(101) surface of α-cristobalite SiO2 with 4.9 Q³ silanols/nm², band of the O-H stretch of OH bonded to Si (2 modes per cell) at the reacting site before the step Hf-O-H* + ZrCl4 → Hf-O-ZrCl3* + HCl (earlier: HfCl4 binds at O-H and loses Cl as HCl, then H2O replaces the grafted group's Cl with OH, releasing HCl (three times)), slab model with a cell area of 1.6 nm² / PBEsol / mean length of the stretching bonds 0.976 Å
amorphous InGaZnO4 cooled from the melt at 270 K/ps, O atom (bonded to 1 In and 2 Ga; 2.20 Å from the defect) at an O vacancy (charge +2; the missing O was bonded to 2 In and 1 Zn; nearest metals Zn at 2.0 Å, In at 2.0 Å, In at 2.6 Å, Ga at 3.1 Å and Ga at 3.2 Å) / HSE06 on r2SCAN geometries (remark: such values missed their lab check; a learned potential made the glass) / quadrupole coupling C_Q of ¹⁷O 5.60 MHz
the gas-phase dissociation 4-MeOC6H4NH2 → C7H8NO (SMILES COc1ccc([NH])cc1) + H, parent molecule: 4-methoxyaniline / B2GP-PLYP-D3(BJ)//ωB97X-D3(BJ) (remark: not checked against measurements; spin-contaminated) / bond dissociation energy at 0 K 3.82 eV
two-atom system of uncharged Ne and Re in free space, lowest electronic state obtained, classical binary collision, repulsive part of the potential only, energy in the centre-of-mass frame / scalar-relativistic LDA (remark: not checked against measurements) / momentum-transfer cross section (at 100 eV) 3.28 Å² / momentum-transfer cross section (at 300 eV) 1.96 Å² / momentum-transfer cross section (at 1000 eV) 1.04 Å² / momentum-transfer cross section (at 3000 eV) 0.519 Å²
amorphous Ga-Zn oxide (Ga:Zn = 1:2), Zn atom (neighbours O at 1.82, 1.84 and 2.23 Å; nearest metal Zn at 3.05 Å; 2.23 Å from the defect) at an O vacancy (charge +2; the missing O was bonded to 1 Ga and 3 Zn; nearest metals Ga at 2.1 Å, Zn at 2.2 Å, Zn at 2.4 Å, Zn at 3.1 Å and Zn at 3.1 Å) / LAK on r2SCAN geometries (remark: such values missed their lab check; a learned potential made the glass) / quadrupole coupling C_Q of ⁶⁷Zn -50.5 MHz / field-gradient asymmetry η 0.66
a free-standing (011) film of 8 cation layers cut from polar orthorhombic (Pca21) HfO2, polar axis c, with 1 × (O replaced by NH) on each face per 37 Å² cell / r2SCAN+rVV10 (remark: not checked against measurements; it may have no barrier to the lower form; only metastable) / spacing between cation layers 1 and 2 (counted from the polarization's positive face) 1.384 Å / spacing between cation layers 2 and 3 (counted from the polarization's positive face) 1.992 Å / spacing between cation layers 3 and 4 (counted from the polarization's positive face) 1.731 Å / spacing between cation layers 4 and 5 (counted from the polarization's positive face) 2.002 Å / spacing between cation layers 5 and 6 (counted from the polarization's positive face) 1.545 Å / spacing between cation layers 6 and 7 (counted from the polarization's positive face) 1.925 Å
HCHO on the Si(100)-(2×1):H surface, one H on every dimer atom, coverage 0.85 per nm², reacted: CH3O (with H from the surface, on Si) / r2SCAN+rVV10 (remark: not checked against measurements; other products may be lower) / reactive adsorption energy from the gas (negative if exothermic) -2.09 eV
bare Cu(111) versus amorphous SiO2 with 4.1 OH per nm², initial uptake of tetrakis(dimethylamido)zirconium after the inhibitor (dimethylamino)trimethylsilane (100 Pa; a layer with a one-molecule gap in each cell wherever it stays), precursor at 10 Pa / transition-state theory on optB88-vdW//r2SCAN+rVV10 (no better than guessing on published processes) (remark: r2SCAN+rVV10 missed its lab check on sticking probabilities; first steps on ideal surfaces, not a film's selectivity; one patch of a glass that a learned potential made; the slab has a lower form; this approach missed its lab check on selectivity; uptake on Cu(111) may be too high; uptake on SiO2 is rough) / log10 of the uptake rate on Cu(111) over that on SiO2 (150 °C) 1.4 / log10 of the uptake rate on Cu(111) over that on SiO2 (250 °C) 2.8
clean AlN(11-20), reaction Ga (adatom) + Al (top layer) → Ga (top layer) + Al (adatom) (an adatom's exchange into the top layer), 1.07 nm² cell / rev-vdW-DF2//r2SCAN+rVV10 (remark: not checked against measurements) / activation barrier 2.70 eV / reverse barrier 0.89 eV
an isolated pair of neutral Sc and Mn atoms, lowest electronic state found, relative to the separate atoms / scalar-relativistic r2SCAN (remark: not checked against measurements) / interaction energy (1.8 Å apart) -0.530 eV / interaction energy (2 Å apart) -0.806 eV
uncovered Mo(110) surface, reaction C5H5* → C5H4* + H* (ligand's decomposition on a metal; following CpH → C5H5* + H), 1.12 nm² simulation cell / RPBE//r2SCAN+rVV10 / activation barrier 0.87 eV / reverse barrier 0.84 eV
gas-phase ion-pair formation e⁻ + RhCp(CO)(PH3) → RhCp(CO)⁻ + PH3⁺ + e⁻ / B2GP-PLYP-D3(BJ)//ωB97X-D3(BJ) (remark: not checked against measurements) / thermochemical threshold energy at 0 K 10.33 eV
amorphous InGaZnO_x (In/Ga/Zn molar ratio 1/1/2), Zn atom (bonded to 4 O; 3.69 Å from the defect) at interstitial H (charge -1; as a hydroxyl; nearest metals Zn at 2.3 Å, Zn at 2.4 Å, In at 2.5 Å, Zn at 2.8 Å and Zn at 3.1 Å) / r2SCAN (remark: such values missed their lab check; a learned potential made the glass; metals trap two of the electrons, and in HSE06 such forms are almost never as stable as charge +1) / quadrupole coupling C_Q of ⁶⁷Zn 13.5 MHz / field-gradient asymmetry η 0.71
atomic Cl adlayer on the Ni/Si-terminated NiSi(010) surface (b < a < c), periodic surface cell of 1.16 square nanometres / optB88-vdW//rev-vdW-DF2 (remark: not checked against measurements) / mean formation energy per adsorbate (0.9 per nm², against Cl2(g)) -2.22 eV / mean formation energy per adsorbate (3.5 per nm², against Cl2(g)) -2.21 eV / mean formation energy per adsorbate (5.2 per nm², against Cl2(g)) -2.16 eV / mean formation energy per adsorbate (6.9 per nm², against Cl2(g)) -2.03 eV / mean formation energy per adsorbate (8.7 per nm², against Cl2(g)) -1.89 eV / mean formation energy per adsorbate (10.4 per nm², against Cl2(g)) -1.71 eV
Ir single atom on pristine 1H-phase WSe2 monolayer, free-standing / RPBE on r2SCAN+rVV10 geometries (remark: not checked against measurements) / barrier to pass through the sheet from its deepest site 1.56 eV
Co(0001), with a full layer of H in fcc hollows, band of the in-plane vibration of H bonded to three Co (the 2nd highest in wavenumber of 4 such; 19 modes per cell), slab model with a cell area of 0.8 nm² / rev-vdW-DF2 (remark: such values missed their lab check in r2SCAN+rVV10) / harmonic wavenumber (intensity-weighted mean) 1032 cm-1
gas-phase ion-pair formation e⁻ + AlH(OMe)2 → AlH(OMe)⁺ + OCH3⁻ + e⁻ / ωB97M-V//ωB97X-D3(BJ) (remark: not checked against measurements) / thermochemical threshold energy at 0 K 10.19 eV
reaction Rh(acac)(cod)* → Rh(cod)* + acac* on Rh(111) precovered with 3.8 NH per nm², 1.57 nm² cell, acac: acetylacetonate, cod: 1,5-cyclooctadiene / harmonic transition-state theory on optB88-vdW//rev-vdW-DF2 (remark: the same calculation in rev-vdW-DF2 missed its lab check on clean surfaces' barriers; any barrier to entering the layer is left out; DFT didn't follow the whole path; may be too fast, as any rise to the separated fragments isn't counted) / log10 of the reaction probability per collision from the gas (300 °C, if the layer doesn't block it) 0.0
the aqueous cleavage of the Si-O bond of Si(OH)3-OSi(OH)3 (a cluster model of SiO2) by HF, 3 further explicit waters, etchant at 1 mol/L, an alternative to the lowest path found, associative path / LC-ωPBE-D3(BJ)/SMD//B3LYP-D4 (remark: this method missed its lab check) / Gibbs energy barrier at 25 °C (largest rise from the reactants or any minimum reached first) 67.5 kJ/mol
GaO⁻ + OH channel of dissociative attachment to GaO(OH) in the gas phase / CCSD(T)//ωB97X-D3(BJ) (remark: not checked against measurements) / thermochemical threshold energy at 0 K 1.21 eV
the gas-phase reaction Hf(MeCp)(OMe)3 → Hf(MeCp)(OMe)2 + OMe / a collision-limit estimate on ωB97M-V//PBE0-D3(BJ) (remark: not checked against measurements) / log10 of an upper bound on the high-pressure rate constant in s⁻¹ (200 °C) -31.7 / log10 of an upper bound on the high-pressure rate constant in s⁻¹ (300 °C) -22.7 / log10 of an upper bound on the high-pressure rate constant in s⁻¹ (400 °C) -16.5
SiCl2F2_ads → SiClF2_ads + Cl_ads on silicon-terminated TaSi2(10-12) / harmonic transition-state theory on r2SCAN+rVV10//rev-vdW-DF2 (remark: the same calculation in rev-vdW-DF2 missed its lab check on barriers) / log10 of the forward rate constant in s⁻¹ (200 °C) 4.7 / log10 of the forward rate constant in s⁻¹ (300 °C) 6.0 / log10 of the forward rate constant in s⁻¹ (400 °C) 6.9 / log10 of the backward rate constant in s⁻¹ (300 °C, per site at unit coverages) -1.9 / log10 of the reaction probability per collision from the gas (300 °C) -7.4
gas-phase dissociative electron attachment e⁻ + Nb(NMe2)3 → Nb(NMe2)2 + NMe2⁻ / PBE0-D3(BJ)//ωB97X-D3(BJ) (remark: not checked against measurements) / thermochemical threshold energy at 0 K 2.85 eV
the first intermediate in the aqueous cleavage of the Si-N bond of Si(NHSiH3)2(NH2)-NHSiH3 (a cluster model of silicon nitride) by HF, 3 further explicit waters, etchant at 1 mol/L, associative path; at this point: adduct / ωB97M-V/SMD//B3LYP-D4 / Si-N Wiberg bond order (bond to the leaving group) 0.70 / intrinsic atomic orbital charge on the central Si 1.74 e / intrinsic atomic orbital charge on the leaving N -1.16 e / Si-F Wiberg bond order (new bond) 0.43